Computed values

AlAs3Si (Pnma, orthorhombic) | r2SCAN meta-GGA | enthalpy of formation -0.24 eV/atom
Ca2Au6Al3 (R-3c) | r2SCAN meta-GGA | enthalpy of formation -0.68 eV/atom
AlInSr6 (I4/mmm, tetragonal) | r2SCAN meta-GGA | enthalpy of formation -0.17 eV/atom
FeGeMoO6 (P4_2nm, tetragonal) | r²SCAN+U | enthalpy of formation -1.87 eV/atom
Ge3O12Sc2Sr3 (Ia-3d, cubic) | r2SCAN meta-GGA | enthalpy of formation -2.90 eV/atom
Sc5PtCu4 (P4/mmm) | r2SCAN meta-GGA | enthalpy of formation -0.48 eV/atom
Mn2Ni (Pnma) | r2SCAN meta-GGA | enthalpy of formation -0.15 eV/atom
CaIn3Sn2 (Cmmm, orthorhombic) | r2SCAN meta-GGA | enthalpy of formation -0.17 eV/atom